Simulation summary

compound	symmetry	theory	result
KSc4As2Te3	P63/mmc	r2SCAN	calculated Eg 0.00 eV
CoNb2Si2	Immm	r2SCAN	average energy of a set of vacancies 2.34 eV